Computed values

Crystal & Space group & Case & Theory & Remark & Result \\
\hline
TiN & Fm-3m, #225 & kink in a step parallel to the [010] direction on the (100) facet, unreconstructed (13 -1 3) vicinal slab, 6.3 Å between kinks, 9.1 Å terraces, kink with a deficit of 0.5 N atoms relative to the crystal and its terraces, 4-fold coordinated Ti (neighbours within 2.53 Å) & DFT (PBEsol) & - & displacement Δz from the ideal bulk site along the outward normal of the vicinal surface -0.15 Å; average change from bulk in the lengths of bonds to neighboring atoms -3.7 %; mean energy of the filled d states (EF set to zero) -3.25 eV \\
NiSi2 & - & non-close-packed step running along [11-2] on the (111) surface, fluorite type, unreconstructed, terraces terminated by a complete Si-Ni-Si triple layer, single-layer step, from the vicinal (375) surface with 9.5 Å terraces, second-lowest-energy edge termination in PBEsol at mid-range chemical potentials, least-coordinated atom Si with 5 neighbours, stoichiometric, for the Si atom with 5 neighbours within 2.80 Å & DFT (PBEsol) & - & displacement Δz from the ideal bulk site along the outward normal of the vicinal surface -0.09 Å; average change from bulk in the lengths of bonds to neighboring atoms -2.6 % \\
CaO(211) surface & Fm-3m, #225 & 15.6 Å slab model cleaved across an interlayer gap of 0.98 Å, relaxed with (1×1) periodicity, each face ending in Ca and O, Ca atom 1.40 Å deeper than the atom nearest the vacuum & DFT (r2SCAN) & - & atomic displacement along the outward surface normal from the bulk-truncated position 0.00 Å; in-plane displacement from the bulk position 0.09 Å; q_Bader 1.54 e; closest Ca-O contact 2.294 Å \\
SrO(211) surface & Fm-3m, #225 & 15.8 Å thick slab, relaxed (1×1) surface cell, cleaved between planes 1.05 Å apart, both surfaces terminated by Sr and O, O atom 0.67 Å below the topmost atom & DFT (r2SCAN) & may depend on the slab's thickness & atomic displacement along the outward surface normal from the bulk-truncated position -0.21 Å; in-plane displacement from the bulk position 0.04 Å; q_Bader -1.50 e; closest O-Sr contact 2.247 Å \\
VAl3 & I4/mmm & (110) surface, D022 structure, 15.9 Å slab, relaxed in the 1×1 cell, cut between atomic planes 1.32 Å apart, with Al outermost on one side and V and Al on the other, on the side cut with V and Al outermost, for the V atom 0.24 Å below the outermost atom & DFT (r2SCAN) & r2SCAN probably overstates the clean faces' magnetism & atomic displacement along the outward surface normal from the bulk-truncated position -0.09 Å; in-plane displacement from the bulk position 0.00 Å; q_Bader 0.06 e; closest V-Al contact 2.567 Å; magnetic moment on the atom 1.97 Bohr magnetons \\
HfSi2(100) surface & Cmcm, #63 & C49-type (c < a < b setting), 16.5 Å-thick slab, p(1×1) relaxation, cleavage splitting one atomic layer between both surfaces, terminations of 1 Hf + 1 Si and 1 Hf + 3 Si per cell, on the 1 Hf + 1 Si termination, Si at 1.68 Å depth below the topmost atom & DFT (r2SCAN) & r2SCAN probably overstates the clean faces' magnetism & atomic displacement along the outward surface normal from the bulk-truncated position 0.16 Å; in-plane displacement from the bulk position 0.09 Å; q_Bader -0.78 e; shortest Si-Si interatomic distance 2.486 Å; magnetic moment on the atom 0.00 Bohr magnetons \\
Cu3Pd(100) surface & Pm-3m, #221 & L12 structure, 18.4 Å slab, relaxed in the 1×1 cell, cut between atomic planes 1.84 Å apart, with Cu outermost on one side and Cu and Pd on the other, on the side cut with Cu outermost, for the Pd atom 1.78 Å below the outermost atom & DFT (r2SCAN) & - & atomic displacement along the outward surface normal from the bulk-truncated position 0.03 Å; in-plane displacement from the bulk position 0.00 Å; q_Bader -0.37 e; closest Pd-Cu contact 2.556 Å \\
Mo(210) surface & Im-3m, #229 & slab t = 15.5 Å, (1×1) relaxed, layer spacing at cut d = 0.70 Å, Mo site 0.55 Å below top atom & DFT (r2SCAN) & r2SCAN probably overstates the clean faces' magnetism & atomic displacement along the outward surface normal from the bulk-truncated position -0.05 Å; in-plane displacement from the bulk position 0.05 Å; q_Bader -0.02 e; shortest Mo-Mo interatomic distance 2.562 Å \\